DFT results

When neutral In$_{Ga}$ in Hf$_4$InGa (P4/mcc, no. 124) (24 atoms per supercell) is calculated with TASK, the density of states within about 0.4 eV of the Fermi level is 0.788 states/eV per atom.